Computed values

When the gas-phase dissociative ionization e⁻ + GaH2(SMe) → GaH2⁺ + SMe + 2 e⁻ is calculated with ωB97M-V//ωB97X-D3(BJ) (remark: not checked against measurements), the thermodynamic threshold (T = 0 K) is 10.48 eV.
We ran r²SCAN on HSE06 geometries on a Cu substitutional on Ti in anatase (titanium(IV) oxide) (charge +2, spin 5/2, about Cs symmetry, nucleus: O with 1 Cu at 2.01 Å and 2 Ti at 2.08 to 2.16 Å, 2.01 Å from the atom with the most spin, mean of 2 alike) (remark: a lower, rearranged state exists; in a test radical the isotropic part was over 25% off the all-electron value) and found that its a_iso(¹⁷O) is -28.3 MHz and its uniaxial hyperfine constant b of the oxygen-17 nucleus (A∥ = a + 2b) is -21.4 MHz.
We ran r2SCAN on a Rh substitutional on Si in titanium disilicide in Fddd and found that its q_Bader(Rh) is -1.02 e, its local magnetic moment on Rh is 0.0 μ_B, its relaxation volume is 3.9 Å³, its d_min(Rh-Si) is 2.51 Å and its d_min(Rh-Ti) is 2.61 Å.
We ran B2GP-PLYP-D3(BJ)//ωB97X-D3(BJ) on gaseous Mo(NtBu)Br2 (name: dibromo(tert-butylimido)molybdenum) (remark: the singlet is spin-contaminated, so the true gap is probably about twice this) and found that its singlet–triplet splitting ΔE_ST (singlet minus triplet, no ZPE) is 0.13 eV.